Formula & Symmetry & System & Functional & Result \\
\hline
tetragonal Ni$_{2}$CuGa & No. 123 & - & WC & density of states within about 0.2 eV of the Fermi level 0.312 states/eV per atom \\
orthorhombic HfZr$_{3}$C$_{2}$N$_{2}$ & No. 47 & - & GGA-PBEsol & density of states within about 0.2 eV of the Fermi level 0.244 states/eV per atom; shear modulus (Hill average) 188.8 GPa; Young's modulus (Hill average) 455.1 GPa; Poisson's ratio (Hill average) 0.205; longitudinal speed of sound in a polycrystal 7.687 km/s; transverse speed of sound in a polycrystal 4.680 km/s \\
orthorhombic Cr$_{5}$Cu & No. 65 & - & GGA-PBEsol & density of states within about 0.2 eV of the Fermi level 0.908 states/eV per atom; shear modulus (Hill average) 86.31 GPa; Young's modulus (Hill average) 233.0 GPa; Poisson's ratio (Hill average) 0.350; longitudinal speed of sound in a polycrystal 6.844 km/s; transverse speed of sound in a polycrystal 3.289 km/s \\
orthorhombic RuCoAl & No. 63 & -0.8% biaxial strain in the (001) plane & GGA-PBEsol & density of states within about 0.2 eV of the Fermi level 0.928 states/eV per atom; spin polarisation near the Fermi level -13.37 %; largest spin moment on one atom 1.509 μB; energy relative to the unstrained cell 2.216 meV/atom; mean in-plane stress, positive in tension -3.437 GPa \\
Ta3NbW2Cu2 & Pmm2 & - & OFR2 & density of states within about 0.2 eV of the Fermi level 0.870 states/eV per atom \\
rhombohedral ZnAg & No. 166 & on the lattice of AuAg & GGA-PBEsol & density of states within about 0.2 eV of the Fermi level 0.289 states/eV per atom; mean Fermi velocity 11.98 10⁵ m/s; Drude plasma energy (mean over directions) 8.669 eV; Drude plasma energy (in the basal plane) 8.470 eV; Drude plasma energy (along c) 9.056 eV; resistivity times mean free path, ρλ (mean over directions) 8.780 10⁻¹⁶ Ω m² \\
orthorhombic NbNiAl$_{2}$ & No. 59 & on the lattice of NbNiCu2 & r²SCAN+rVV10 & density of states within about 0.2 eV of the Fermi level 0.594 states/eV per atom \\
CaZn3Al4 & P4/mmm & - & GGA-PBEsol & density of states within about 0.2 eV of the Fermi level 0.308 states/eV per atom; shear modulus (Hill average) 39.78 GPa; Young's modulus (Hill average) 100.4 GPa; elastic constant C11 117.1 GPa; elastic constant C12 35.38 GPa; elastic constant C13 54.04 GPa \\
orthorhombic NbVN$_{2}$ & No. 44 & -1.2% uniaxial strain along [001] & GGA-PBEsol & density of states within about 0.2 eV of the Fermi level 0.148 states/eV per atom; resistivity times mean free path, ρλ (mean over directions) 49.31 10⁻¹⁶ Ω m²; energy relative to the unstrained cell 2.256 meV/atom; uniaxial stress, positive in tension -6.264 GPa; mean Fermi velocity 2.892 10⁵ m/s \\
rhombohedral CoNiGe$_{4}$ & No. 166 & at 7.5 GPa & HSE & density of states within about 0.2 eV of the Fermi level 0.174 states/eV per atom \\
tetragonal Ti$_{3}$Pd$_{2}$Zn & No. 99 & - & MGGAC & density of states within about 0.2 eV of the Fermi level 0.650 states/eV per atom; spin polarisation near the Fermi level 4.77 %; largest spin moment on one atom 0.724 μB \\
trigonal Zr$_{6}$C$_{2}$B & No. 162 & - & HSE12s & density of states within about 0.2 eV of the Fermi level 0.496 states/eV per atom \\